Computed values

* stibnite S3Sb2, point defect Mn_Sb (5-fold site), 1 in every 16 substituted: B3PW91 (remark: doubtful) calculated largest Eg near the Fermi energy 1.198 eV; vs measured: undoped S3Sb2 (orthorhombic, Pnma): band gap 1.7 eV (300 K)
* TiTa2AlC2 in P63/mmc, Sn substituting for Al, 1 in 8: PBEsol+DMFT maximum dynamically screened moment of a d shell in the paramagnetic state 0.033 μ_B, largest instantaneous d-shell magnetic moment 1.525 μ_B
* Rh8W(1 1 0) surface in No. 139, film thickness 11.4 Å: LDA (remark: doubtful: it includes the strain energy of another functional's geometry) surface energy per unit area 2.84 J/m²
* Al3NP2 in No. 186: r2SCAN cell parameter a 3.618 Å, lattice parameter c 17.88 Å